First-principles data

[r2SCAN] CsSc4FeOsTe2 [P4/mmm, #123]: crystallographic density D_x = 5.57 g cm⁻³, decomposition energy ΔE_d (compound minus competing phases) = 17 meV per atom, cohesive energy E_c = 4.62 eV/atom, DOS at E_F = 0.39 per eV per atom
[r2SCAN+rVV10] Bi2OF4 [C2/c, #15], (110) surface: surface formation energy = 0.48 J/m2
[PBEsol] Nb2CoOsSn2 [I-42d, #122], (102) surface, no spin: surface formation energy = 2.08 J/m2
[r2SCAN] Sc3As2Se [Immm, #71]: γ (most stable face and termination) = 0.67 J/m2, work function of the most stable termination of the lowest-energy surface = 3.40 eV
[r2SCAN] K15In7Ir8O30 [Cm, #8]: crystallographic density D_x = 6.84 g cm⁻³, decomposition energy ΔE_d (compound minus competing phases) = 78 meV per atom, cohesive energy E_c = 4.25 eV/atom
[r2SCAN+rVV10] LiGaSn2O6 [Pnn2, #34]: calculated direct gap E_g^dir = 2.86 eV
[r2SCAN] PtAlSi [F-43m]: magnetic moment per atom = 0.00 μB per atom
[r2SCAN] Hf3CrC3 [Cm, #8], neutral vacant carbon site: total magnetic moment difference (cell with one vacancy minus perfect cell) = 1.69 Bohr magnetons